First-principles data

With HSE06@PBE, we obtain for an atomically thin sheet of InBi2SbTe3Se3 [#8] (1 layer) a calculated E_gap of 1.2 eV.